{"compound": "AlIr", "space_group": "Pm-3m", "system": "Co atom occupying an Al lattice site (CoAl)", "method": "PBEsol on r²SCAN geometries", "remark": "not checked against measurements", "defect formation energy of dissolved Co, chemical potentials fixed by bulk Co and bulk Al [eV]": 2.04}
{"compound": "CH3CH2OH* dissociating to CH2CH2OH* + H* on Ir(111) at 2.5 Me-amd/nm²", "system": "1.61 nm² cell, Me-amd: N,N'-dimethylacetamidinate", "method": "RPBE//rev-vdW-DF2", "remark": "any barrier to entering the layer is left out", "apparent activation energy relative to the gas-phase reactant [eV]": 1.54}
{"compound": "the reaction SiH3CH3* → CH3* + SiH3* on Si-terminated CoSi2(111) precovered with 5.4 Co per nm²", "system": "1.12 nm² cell", "method": "RPBE//rev-vdW-DF2", "remark": "not checked against measurements; an adsorbed state may be short-lived; it may split as it lands; the program warned about an electronic state", "ΔrE for separately adsorbed species [eV]": -0.38}
{"compound": "C", "space_group": "Fd-3m", "system": "Be–Si complex (BeC–SiC), charge -1, spin 1/2, about C3v symmetry, nucleus: Si with 3 C at 1.75 Å and 1 Be at 1.86 Å, part of the defect and with the most spin", "method": "HSE06", "remark": "the isotropic part lacks core polarization", "²⁹Si Fermi contact term [MHz]": -595, "silicon-29 dipolar hyperfine coupling constant (A∥ − A_iso)/2 [MHz]": -61.2}
{"compound": "Si0.5Ge0.5(100)-(2×1), with one Cl on each dimer atom", "system": "C atom (bonded to 3 H and N; C-N 1.45 Å; one of 6 alike) of intact adsorbed Hf(NMe2)4, coverage 0.82 per nm²", "method": "r²SCAN on r²SCAN+rVV10 geometries", "remark": "one random arrangement of the alloy; at best metastable, as a reacted form is lower", "ground-state Bader charge of C [e]": 0.37, "final-state Bader charge of C, including the core-hole charge [e]": -0.78, "change in adsorbate Bader electron population from the ground state to the core-hole state (overestimates electron transfer)": 0.13, "spread of initial-state C 1s binding-energy shifts over like sites (maximum minus minimum) [eV]": 0.27}
{"compound": "wurtzite AlN", "space_group": "P63mc", "system": "Ga on Al's site next to Zn on Al's site, charge 0, spin 1/2, about Cs symmetry, nucleus: Ga with 4 N at 1.94 to 1.95 Å, part of the defect, 4.9 Å from the atom with the most spin", "method": "HSE06", "remark": "the isotropic part lacks core polarization", "smallest-magnitude principal value of the ⁶⁹Ga hyperfine tensor [MHz]": -5.26, "intermediate-magnitude principal value of the ⁶⁹Ga hyperfine tensor [MHz]": -14.4, "⁶⁹Ga principal hyperfine coupling constant (largest in magnitude) [MHz]": -14.6}
{"compound": "oxygen vacancy near the a-La2O3/a-SiO2 interface", "system": "4.1 Å into the amorphous La2O3 from interface 1, at a site bonded to 4 La", "method": "HISS", "remark": "one site in one model; a nearby site is lower; a lower state of another sort isn't counted; not converged with the cell's size; a lower structure may be missing; the same calculation in HSE06 missed its lab check", "effective U for charge state +1 [eV]": 0.93}
{"compound": "cristobalite-like GeSe2", "space_group": "I-42d", "system": "interstitial Ar atom (Ar_i)", "method": "DD-RSH-CAM", "remark": "this charge state isn't settled", "distance between Ar and its nearest neighbor Se in the +2 charge state [Å]": 2.77, "distance between Ar and its nearest neighbor Se in the 0 charge state [Å]": 2.96, "distance between Ar and its nearest neighbor Se in the -2 charge state [Å]": 3.03}
{"compound": "zincblende SiC", "system": "W atom occupying a Si lattice site (WSi), neutral, 2 unpaired electrons, 1e20 defects/cm³", "method": "PBEsol (partly with r²SCAN force constants) + T-matrix and Boltzmann transport", "remark": "the same calculation in r2SCAN missed its lab check; leaves out scattering by the defect's spin or reorientation; from a small supercell, whose images affect the defect strongly; the force constants are rough; sensitive to a small gap between the defect's levels", "mean phonon relaxation rate due to defect scattering at 2 THz [ns⁻¹]": 9.0, "mean phonon relaxation rate due to defect scattering at 3 THz [ns⁻¹]": 1100, "mean phonon relaxation rate due to defect scattering at 4 THz [ns⁻¹]": 66, "mean phonon relaxation rate due to defect scattering at 6 THz [ns⁻¹]": 52, "mean phonon relaxation rate due to defect scattering at 8 THz [ns⁻¹]": 95, "mean phonon relaxation rate due to defect scattering at 12 THz [ns⁻¹]": 96}
{"compound": "Nb2N", "space_group": "P-31m", "system": "Sb atom occupying a N lattice site (SbN), the lowest of the inequivalent sites, rich limits set by the pure elements or spontaneous vacancies, ignoring other compounds", "method": "r2SCAN", "remark": "not checked against measurements", "solution energy of Sb under Nb-rich conditions, relative to bulk Sb [eV]": 5.54, "solution energy of Sb under N-rich conditions, relative to bulk Sb [eV]": 8.70}
{"compound": "interstitial Cl in amorphous In-Ga-Zn-O with an In:Ga:Zn atomic ratio of 1:4:1", "system": "Fermi level at the conduction band minimum, against ½Cl2", "method": "HSE06 (relaxed in HSE06)", "remark": "a learned potential made the glass; not checked against measurements", "formation energy standard deviation among defect sites, charge -1 [eV]": 0.55}
{"compound": "a-InGaZnO4 model prepared by cooling at 3 K/ps", "system": "O atom (bonded to 2 In and 2 Zn; 3.24 Å from the defect) at interstitial H (charge -1; as a hydroxyl; nearest metals Ga at 2.3 Å, Zn at 2.4 Å, Zn at 2.5 Å, Zn at 2.6 Å and In at 2.6 Å)", "method": "LAK on r²SCAN geometries", "remark": "such values missed their lab check; a learned potential made the glass; it may ionize in a larger cell; metals trap two of the electrons, and in HSE06 such forms are almost never as stable as charge +1", "nuclear quadrupole coupling constant C_Q of ¹⁷O [MHz]": 1.96}
{"compound": "gaseous TiI2", "system": "name: titanium diiodide", "method": "binary-encounter-Bethe (BEB) theory on G0W0 levels//ωB97X-D3(BJ)", "remark": "not checked against measurements", "total electron-impact ionization cross section at 10 eV [Å²]": 0.0892, "total electron-impact ionization cross section at 12 eV [Å²]": 2.08, "total electron-impact ionization cross section at 15 eV [Å²]": 5.27, "total electron-impact ionization cross section at 20 eV [Å²]": 9.03, "total electron-impact ionization cross section at 30 eV [Å²]": 13.1, "total electron-impact ionization cross section at 50 eV [Å²]": 15.2}
{"compound": "wet-etch step in which aqueous HF2⁻ breaks the Si-O bond of the SiO2 cluster model SiF3-OSi(OH)F2", "system": "3 further explicit waters, etchant at 1 mol/L, associative path", "method": "ωB97M-V/C-PCM//B3LYP-D4", "remark": "this method missed its lab check", "free energy of intermediate 1 (adduct) at 25 °C with respect to the separated reactants [kJ mol⁻¹]": -44.2}
{"compound": "amorphous mixed oxide of indium, gallium and zinc in the atomic proportions 3:2:1", "system": "O atom (bonded to 1 In, 1 Ga and 2 Zn; 3.35 Å from the defect) at interstitial H (charge -1; as a hydroxyl; nearest metals Zn at 2.4 Å, Ga at 2.4 Å, Ga at 2.5 Å, Ga at 2.7 Å and In at 2.9 Å)", "method": "r2SCAN", "remark": "such values missed their lab check; a learned potential made the glass; metals trap two of the electrons, and in HSE06 such forms are almost never as stable as charge +1; includes a lasting rearrangement of the glass", "nuclear quadrupole coupling constant C_Q of ¹⁷O [MHz]": 2.90, "EFG asymmetry parameter η": 0.58}
{"compound": "F-passivated 2×1 Si(100) surface with each dimer atom capped by a single F", "system": "one impact of a neutral 5 eV F atom, incident along the normal, on a line that passes 1.31 Å from Si 2.5 Å below the top and 0.63 Å from Si 3.9 Å below the top, slab at 0 K", "method": "r²SCAN+rVV10 on r²SCAN geometries", "remark": "not checked against measurements; one trajectory, not a mean", "residual energy change of the relaxed slab with the F and everything it emitted, at rest, versus the pristine slab and the isolated projectile [eV]": -2.23}